r²SCAN+rVV10 predicts that the tantalum phosphide TaP₂ [C2/m] has a localised surface plasmon Q factor (−ε1/ε2) for 1064 nm light of 0.00, a R at 1064 nm of 44 %, a T_vis (daylight, 10 nm thick film) of 23 % and a difference in %R between polarizations (λ = 1064 nm) of 7 points.